When Mn2FeNi (No. 99) is calculated with r2SCAN, the real part of the dielectric function at 633 nm is -9.6 and the imaginary part of the dielectric function at 633 nm is 26.
When CaLaMg14 (No. 187) is calculated with r2SCAN, the real part of the dielectric function at 633 nm is -24 and the imaginary part of the dielectric function at 633 nm is 12.
When MgTi2Ni2 (P4/mbm) is calculated with r2SCAN, the real part of the dielectric function at 633 nm is 3.6 and the imaginary part of the dielectric function at 633 nm is 25.
When La4Sb3Te (No. 139) is calculated with r2SCAN+rVV10, the real part of the dielectric function at 633 nm is 10 and the imaginary part of the dielectric function at 633 nm is 8.5.
We ran r2SCAN on Cr2GeS4 (No. 227) and found that its real part of the dielectric function at 633 nm is 6.4 and its imaginary part of the dielectric function at 633 nm is 6.3.
When SrMg2Zn4 (No. 139) is calculated with r2SCAN, the real part of the dielectric function at 633 nm is -19 and the imaginary part of the dielectric function at 633 nm is 30.
When Sr2CoMnO6 (No. 139) is calculated with r2SCAN+U, the real part of the dielectric function at 633 nm is 5.7 and the imaginary part of the dielectric function at 633 nm is 5.8.
When Y5CSe4 (No. 139) is calculated with r2SCAN, the real part of the dielectric function at 633 nm is 4.2 and the imaginary part of the dielectric function at 633 nm is 3.9.
When SrIr2Sn2 (No. 139) is calculated with r2SCAN, the real part of the dielectric function at 633 nm is 0.02 and the imaginary part of the dielectric function at 633 nm is 17.
When BaLaPd4 (No. 216) is calculated with r2SCAN, the real part of the dielectric function at 633 nm is 5.4 and the imaginary part of the dielectric function at 633 nm is 18.
When Ba2Cu7Al12 (No. 174) is calculated with r2SCAN, the real part of the dielectric function at 633 nm is -7.6 and the imaginary part of the dielectric function at 633 nm is 28.
We ran r2SCAN+rVV10 on In3SbTe2 (No. 164) and found that its real part of the dielectric function at 633 nm is 13 and its imaginary part of the dielectric function at 633 nm is 22.
When Zn3SnSb3 (R-3) is calculated with r2SCAN+rVV10, the real part of the dielectric function at 633 nm is 8.7 and the imaginary part of the dielectric function at 633 nm is 32.
When Y3ZnTe2 (No. 71) is calculated with r2SCAN+rVV10, the real part of the dielectric function at 633 nm is 0.87 and the imaginary part of the dielectric function at 633 nm is 9.2.
We ran r2SCAN on Sr2NiCu6Zn (C2/m) and found that its real part of the dielectric function at 633 nm is -6.3 and its imaginary part of the dielectric function at 633 nm is 16.
We ran r2SCAN on In4SnBi (Pmmn) and found that its real part of the dielectric function at 633 nm is -35 and its imaginary part of the dielectric function at 633 nm is 23.
When Na2Pt3Ga (No. 166) is calculated with r2SCAN, the real part of the dielectric function at 633 nm is -7.5 and the imaginary part of the dielectric function at 633 nm is 16.
When ScZrNiRu (No. 216) is calculated with r2SCAN, the real part of the dielectric function at 633 nm is 2.1 and the imaginary part of the dielectric function at 633 nm is 15.
When LiAg3Ru2O6 (No. 12) is calculated with r2SCAN, the real part of the dielectric function at 633 nm is 13 and the imaginary part of the dielectric function at 633 nm is 4.3.
We ran r2SCAN on NiIr2Zn (No. 12) and found that its real part of the dielectric function at 633 nm is -12 and its imaginary part of the dielectric function at 633 nm is 24.
When ScMg2Au (Cmcm) is calculated with r2SCAN, the real part of the dielectric function at 633 nm is -11 and the imaginary part of the dielectric function at 633 nm is 14.
When Sc4AgInAl2 (No. 166) is calculated with r2SCAN, the real part of the dielectric function at 633 nm is -0.81 and the imaginary part of the dielectric function at 633 nm is 21.
When FeNi4 (No. 87) is calculated with r2SCAN, the real part of the dielectric function at 633 nm is -9.5 and the imaginary part of the dielectric function at 633 nm is 25.
We ran r2SCAN on HfMoCo4 (No. 216) and found that its real part of the dielectric function at 633 nm is -2.5 and its imaginary part of the dielectric function at 633 nm is 29.